First-principles data

- tetragonal P42/nmc HfO2 with Gd substituting 6.25% of the cation sites and charge-compensating vacancies on 1.56% of the O sites, epitaxially strained to the (001) plane of the polar phase at +3% biaxial strain, in its own lowest-energy orientation, single Hf30Gd2O63 SQS: r²SCAN (remark: not checked against measurements; the tetragonal cell is distorted, and is tetragonal only on average) average ion-clamped dielectric constant ε∞ 4.48